DFT results

1. Cs2IrCl5F (space group I4mm): r2SCAN+rVV10 distance to the valence top of the other spin 0.24 eV
2. Co(O$_2$)F$_2$ (space group P2/c): r2SCAN+U+rVV10 distance to the valence top of the other spin 0.00 eV